At the DFT-r2SCAN level, a copper atom occupying a rhodium lattice site (site 4 of 4) in Ru₃Rh₄Co₇ (P3m1) (25% Cu doping) shows a lattice parameter a of 2.617 Å, a c-axis lattice parameter of 28.93 Å, an avg. dopant–NN distance (12 neighbors) of 2.610 Å and a relative variation of the volume per atom of -1.039 %.
At the DFT-r2SCAN level, Sb substituting for Si (site 1 of 3) in Ca2Pt3ZnSi4 (C222) (1 in 12) shows a lattice parameter a of 5.909 Å, a b lattice parameter of 5.938 Å, a c-axis lattice parameter of 10.16 Å, an avg. dopant–NN distance (4 neighbors) of 2.597 Å and a relative variation of the volume per atom of 2.412 %.
According to DFT-r2SCAN, delta-TaNO has a lattice parameter a of 3.914 Å, a c-axis lattice parameter of 10.30 Å, a volumetric mass density of 8.880 g/cm^3, an avg. NN distance rNN of 1.952 Å and an avg. distance from Ta to its 5 NNs of 1.999 Å.
At the DFT-r2SCAN level, a silver atom occupying a tantalum lattice site in MAX-phase Ta₂GaC (1 out of 16) shows a lattice parameter a of 3.107 Å, a c-axis lattice parameter of 13.66 Å, an avg. dopant–NN distance (3 neighbors) of 2.551 Å and a relative variation of the volume per atom of 0.800 %.
At the DFT-r2SCAN level, a sheet of HfZr2TiS8 shows a lattice parameter a of 3.622 Å, a b lattice parameter of 12.53 Å and an out-of-plane distance between the outermost atoms of 2.949 Å.
At the DFT-r2SCAN level, Nb₂Ir₂In (P4/mbm) shows a lattice parameter a of 7.707 Å, a c-axis lattice parameter of 2.940 Å, a volumetric mass density of 13.03 g/cm^3, an avg. NN distance rNN of 2.744 Å and a shortest interatomic distance of 2.695 Å.
According to DFT-r2SCAN, a chlorine atom occupying a sulfur lattice site (5-fold site) in LaAuS₂ (Pbcm) (1 out of 16) has a lattice parameter a of 6.273 Å, a b lattice parameter of 7.409 Å, a c-axis lattice parameter of 7.939 Å, a mean nearest-neighbor distance dNN of the dopant site of 3.010 Å and a relative variation of the volume per atom of 0.035 %.
According to DFT-r2SCAN, a hafnium atom occupying a calcium lattice site (site 2 of 3) in ordered Sr₀.₅Ca₂.₅Mg₂ (P4/mmm) (1 out of 20) has a lattice parameter a of 3.957 Å, a c-axis lattice parameter of 21.77 Å, an avg. dopant–NN distance (4 neighbors) of 3.092 Å and a relative variation of the volume per atom of -2.390 %.
At the DFT-r2SCAN level, Ag₄CuIn (P3m1) shows a lattice parameter a of 2.972 Å, a c-axis lattice parameter of 13.62 Å, a volumetric mass density of 9.718 g/cm^3, an avg. NN distance rNN of 2.793 Å and a shortest interatomic distance of 2.674 Å.
At the DFT-PBEsol level, a sulfur atom occupying a chlorine lattice site in Rb₂AgCuBr₄Cl₂ (I4/mmm) (1 out of 8) shows a lattice parameter a of 7.386 Å, a c-axis lattice parameter of 9.888 Å, an avg. dopant–NN distance (2 neighbors) of 2.334 Å and a relative variation of the volume per atom of -1.236 %.
According to DFT-r2SCAN, Al substituting for Sn in Sn2Si3C2Ge3 (C2) (1 in 6) has a lattice parameter a of 11.31 Å, a b lattice parameter of 5.250 Å, a c-axis lattice parameter of 8.178 Å, a mean nearest-neighbor distance dNN of the dopant site of 2.039 Å and a relative variation of the volume per atom of -1.463 %.
At the DFT-r2SCAN level, a hafnium atom occupying a titanium lattice site in D019 Ti₃In (1 out of 18) shows a lattice parameter a of 5.924 Å, a c-axis lattice parameter of 4.792 Å, an avg. dopant–NN distance (12 neighbors) of 2.979 Å and a relative variation of the volume per atom of 1.159 %.
According to DFT-r2SCAN, an iridium atom occupying a ruthenium lattice site in RuNi₃Al₄ (Cmmm) (1 out of 4) has a lattice parameter a of 5.674 Å, a b lattice parameter of 8.317 Å, a c-axis lattice parameter of 4.138 Å, an avg. dopant–NN distance (14 neighbors) of 2.681 Å and a relative variation of the volume per atom of 0.219 %.
At the DFT-r2SCAN level, Pt substituting for In in InTe (Fm-3m) (1 in 16) shows a lattice parameter a of 6.184 Å, an avg. dopant–NN distance (6 neighbors) of 2.850 Å and a relative variation of the volume per atom of -2.083 %.
At the DFT-r2SCAN level, Hf₂Pt₃Ni₃ (P6₃/mmc) shows a lattice parameter a of 5.517 Å and a c-axis lattice parameter of 8.839 Å.
At the DFT-r2SCAN level, a niobium atom occupying a hafnium lattice site in ordered Hf₀.₅Ti₁.₅Al (P3̄m1) (1 out of 6) shows a lattice parameter a of 4.595 Å, a c-axis lattice parameter of 5.626 Å, an avg. dopant–NN distance (14 neighbors) of 2.966 Å and a relative variation of the volume per atom of -0.618 %.
According to DFT-HSE06, La₂TaNbO₈ (C2) has a lattice parameter a of 7.260 Å, a b lattice parameter of 11.48 Å, a c-axis lattice parameter of 5.160 Å, a volumetric mass density of 6.835 g/cm^3, an avg. NN distance rNN of 1.972 Å and a cell angle beta (conventional cell) of 129.9 °.
At the DFT-r2SCAN level, a lead atom occupying a germanium lattice site (site 2 of 2) in Y₂Ge (P31m) (1 out of 9) shows a lattice parameter a of 7.983 Å, a c-axis lattice parameter of 4.276 Å, an avg. dopant–NN distance (9 neighbors) of 3.238 Å and a relative variation of the volume per atom of 1.796 %.
At the DFT-HSE06 level, Be₃CdS₄ (P4̄3m) shows a lattice parameter a of 5.126 Å, a volumetric mass density of 3.301 g/cm^3, an avg. NN distance rNN of 2.192 Å and an avg. distance from Cd to its 4 NNs of 2.436 Å.
According to r2SCAN+D3(BJ), Sb substituting for As in AsP (P21/m) (1 in 16) (remark: doubtful) has a lattice parameter a of 4.576 Å and a relative variation of the volume per atom of 1.006 %.
According to DFT-r2SCAN, a carbon atom occupying a nitrogen lattice site (next to 2 Ta, 3 Ti and 1 Zr) in ZrTi₂TaN₄ (P2/m) (1 out of 16) has a lattice parameter a of 5.357 Å, a b lattice parameter of 3.095 Å, a c-axis lattice parameter of 5.357 Å, an avg. dopant–NN distance (6 neighbors) of 2.142 Å and a relative variation of the volume per atom of 0.510 %.
According to DFT-r2SCAN, P substituting for Se in Cu3AsSe4 (P-43m) (6.25% P) has a lattice parameter a of 5.534 Å, an avg. dopant–NN distance (4 neighbors) of 2.247 Å and a relative variation of the volume per atom of -1.250 %.
At the DFT-r2SCAN level, Ga substituting for Si in Mg2SiO4 (Cmc21) (1 in 6) shows a lattice parameter a of 2.777 Å, a b lattice parameter of 9.444 Å, a c-axis lattice parameter of 9.443 Å, an avg. dopant–NN distance (6 neighbors) of 1.974 Å and a relative variation of the volume per atom of 2.025 %.
According to DFT-r2SCAN, a zirconium atom occupying a titanium lattice site (next to 8 Fe) in Ti₄Fe₃Ni (Pmmm) (1 out of 16) has a lattice parameter a of 2.968 Å, a b lattice parameter of 4.195 Å, a c-axis lattice parameter of 8.370 Å, an avg. dopant–NN distance (8 neighbors) of 2.617 Å and a relative variation of the volume per atom of 1.509 %.
At the DFT-PBEsol level, CaMnIrGe2 (I-4m2) shows a lattice parameter a of 4.011 Å and a c-axis lattice parameter of 10.70 Å.
At the DFT-PBEsol level, barium hafnium sulfide (Cmcm) shows a lattice parameter a of 4.971 Å, a b lattice parameter of 13.95 Å, a c-axis lattice parameter of 7.331 Å, a volumetric mass density of 5.384 g/cm^3, an avg. NN distance rNN of 2.625 Å and a shortest interatomic distance of 2.491 Å.
According to DFT-r2SCAN, CoNiCu₃ (I4mm) has a lattice parameter a of 2.489 Å, a c-axis lattice parameter of 17.95 Å, a volumetric mass density of 9.212 g/cm^3, an avg. NN distance rNN of 2.467 Å and a shortest interatomic distance of 2.434 Å.
At the DFT-r2SCAN level, Ru substituting for Co in W2RhCo (I4/mmm) (1 in 8) shows a lattice parameter a of 3.811 Å, a c-axis lattice parameter of 7.661 Å, an avg. dopant–NN distance (12 neighbors) of 2.724 Å and a relative variation of the volume per atom of 0.853 %.
At the DFT-PBEsol level, an arsenic atom occupying a phosphorus lattice site in Ba₄GeP (P4/mmm) (1 out of 4) shows a lattice parameter a of 5.472 Å, a c-axis lattice parameter of 7.721 Å, an avg. dopant–NN distance (8 neighbors) of 3.362 Å and a relative variation of the volume per atom of 0.903 %.
According to DFT-r2SCAN, NiAs-type aluminum arsenide (P6₃/mmc) has a lattice parameter a of 3.754 Å and a c-axis lattice parameter of 5.923 Å.
At the DFT-r2SCAN level, Ca₂AuGa (Amm2) shows a lattice parameter a of 4.514 Å, a b lattice parameter of 4.170 Å, a c-axis lattice parameter of 10.95 Å, a volumetric mass density of 5.587 g/cm^3, an avg. NN distance rNN of 2.879 Å and a shortest interatomic distance of 2.661 Å.
According to DFT-PBEsol, an iridium atom occupying a cobalt lattice site in Mn₆CoPt (P4/mmm) (1 out of 4) (remark: doubtful) has a lattice parameter a of 3.590 Å, a c-axis lattice parameter of 7.153 Å, an avg. dopant–NN distance (12 neighbors) of 2.539 Å and a relative variation of the volume per atom of 1.563 %.